* Ru(0001), with a quarter layer of O in hcp hollows (2×2), band of the Ru-C stretch of CH bonded to two C and Ru (mixed with the antisymmetric Ru-C stretch of C bonded to two C and three Ru; one mode per cell) at the reacting site after the step RuCp2 → C10H9Ru* + H* (RuCp2 dissociates at a C-H bond of a ring), 1.0 nm² cell: GGA-PBEsol (remark: the product may have lower forms) mean length of the stretching bonds 2.168 Å
* Si(100)-(2×1):H,NH₂ (one of each per dimer, NH₂ at the same end of every dimer in a row), band of the Si-N stretch of NH2 bonded to Si (4 modes per cell), 1.2 nm² cell: rev-vdW-DF2 mean length of the stretching bonds 1.758 Å
* amorphous HfO₂ with 6.7 OH/nm², band of the antisymmetric Hf-O stretch of OH bonded to two Hf (one mode per cell) at the reacting site before the step O-H* + O-HfCl3* → (O)2HfCl2* + HCl (earlier: HfCl4 binds at O-H and loses Cl as HCl), 1.2 nm² cell: r²SCAN+rVV10 (remark: one small patch, and a learned potential made the glass) mean length of the stretching bonds 2.122 Å, Cartesian force constant between the bond's two atoms (along the bond) 8.2 eV/Å², share of the named motion in the band 75 %
* amorphous SiO₂ with 4.1 OH/nm², band of the Si-O stretch of OH bonded to Si (mixed with the bend of OH bonded to Si; motion of the slab's own bonds; the higher in wavenumber of 2 such; one mode per cell) at the reacting site before the step O-SiHCl2* + H2O → O-SiHCl(OH)* + HCl (earlier: SiHCl3 binds at O-H and loses Cl as HCl), 1.5 nm² cell: rev-vdW-DF2 (remark: one small patch, and a learned potential made the glass) mean length of the stretching bonds 1.606 Å
* adsorbate-free Mo(110), band of the antisymmetric C-H stretch of CH3 bonded to three Mo (the higher in wavenumber of 2 such; one mode per cell) at the reacting site after the step AlMe3 → AlMe2* + Me*, 1.1 nm² cell: r²SCAN+rVV10 (remark: the product may have lower forms) mean length of the stretching bonds 1.113 Å, Cartesian force constant between the bond's two atoms (along the bond) 25.6 eV/Å²
* β-Si3N4(0001) with 6.0 NH2 and 6.0 NH per nm², band of the Si-N stretch of NH2 bonded to Si (mixed with the motion of the slab's own bonds; 3 modes per cell) at the reacting site after the step N-H* + Hf(MeCp)2Me(OMe) → N-Hf(MeCp)2(OMe)* + CH4, 1.5 nm² cell: GGA-PBEsol (remark: the product may have lower forms) mean length of the stretching bonds 1.727 Å
* bare Au(111), band of the antisymmetric C-H stretch of CH3 bonded to N (4 modes per cell) at the reacting site after the step SiMe3(NMe2) → SiMe3* + NMe2*, 1.2 nm² cell: GGA-PBEsol (remark: the real surface's full reconstruction is left out; the product may have lower forms) mean length of the stretching bonds 1.110 Å
* amorphous InGaZnO₄ with 6.9 OH/nm², band of the C-C stretch of CH3 bonded to C (the lower in wavenumber of 2 such; 2 modes per cell) at the reacting site before the step O-SiH2(NEt2)* + H2O → O-SiH2(OH)* + HNEt2 (earlier: SiH2(NEt2)2 binds at O-H and loses NEt2 as HNEt2), 1.2 nm² cell: GGA-PBEsol (remark: one small patch, and a learned potential made the glass) mean length of the stretching bonds 1.519 Å
* 2×1 reconstruction of clean Si₀.₅Ge₀.₅(001), band of the Si-H stretch of SiH3 bonded to Si (the lower in wavenumber of 2 such; one mode per cell) at the reacting site after the step Si2H6(g) → Si2H5* + H* (at the two atoms of one dimer (bare Si and bare Si)), 2.5 nm² cell: rev-vdW-DF2 (remark: the product may have lower forms) mean length of the stretching bonds 1.503 Å